Crystal	Space group	System	Method	Remark	Highest zone-center phonon frequency [cm-1]
N3Ta4	I4/mmm	-	DFT (r2SCAN)	without LO-TO splitting	641
AuMoZr2	Fm-3m	-	BEEF-vdW	without LO-TO splitting	183
FeHgPt2	P4/mmm	-	DFT (PBEsol)	without LO-TO splitting	260
CaO2	Cmcm	-	PBEsol+D3	without LO-TO splitting	880
PdV2	P4/nmm	at 2 GPa	DFT (PBEsol)	without LO-TO splitting	336
Mg6ScY	P4/mmm	-	hybrid DFT (HSE06)	without LO-TO splitting	242
AgAlS2	P-4m2	at 0.5 GPa	r2SCAN+D3(BJ)-ATM	without LO-TO splitting	477
MoW4Zr	F-43m	-	DFT (PBEsol)	without LO-TO splitting	287